First-principles data

| Formula | Symmetry | System | Theory | ΔEf [eV/atom] | experiment |
|---|---|---|---|---|---|
| Sc4TeS2 | Pnma | spin-unpolarized | r2SCAN | -1.59 | - |
| CdGaSbTe | Pmn21 | - | r2SCAN+rVV10 | -0.33 | - |
| ZnC4H2O4·2H2O | P21/c | - | r2SCAN+rVV10 | -0.92 | - |
| B1 thallous chloride | - | - | r2SCAN+rVV10 | -1.18 | TlCl (CsCl type, Pm-3m): formation enthalpy -204 kJ/mol |
| Cu16InGa15Te16S16 | P1 | - | r2SCANh | -0.54 | - |
| TlSrO2 | Cmmm | - | r2SCAN | -1.87 | - |
| Ruddlesden-Popper Sr3Fe2O6 | - | - | r2SCAN+U | -2.55 | formation enthalpy -684.6 kcal/mol (298 K) |
| Ba7SrTa16O48 | P-31m | - | r2SCANh | -3.28 | - |
| Sc4PtGe3 | Pmm2 | - | r2SCAN | -0.99 | - |
| Cu64Cl | Fm-3m | no spin | r2SCAN | 0.06 | - |
| Sc3Ga4 | Cmcm | spin-unpolarized | r2SCAN | -0.61 | - |
| Hg27OS26 | F-43m | - | HSEsol | -0.25 | - |
| niobium mononitride (NbN) | P-62m | - | r2SCAN | -1.34 | NbN (hexagonal): formation enthalpy -56.8 kcal/mol |
| MgCoP4O12 | C2/c | - | r2SCAN+U | -2.46 | - |
| Er2OsAl3 | P63/mmc | - | r2SCAN | -0.68 | - |
| Sr3Zr2O7 | Cmc21 | - | r2SCAN | -3.48 | - |